DFT results

Q: What does DFT-PBE give for LiInIr4O8 (F-43m)?
A: The volume is 12.5 Å³ per atom.

Task: estimate the DFT-PBEsol result for ordered GeSe$_{0.5}$Te$_{0.5}$ (No. 166).
Answer: volume 23.6 Å³ per atom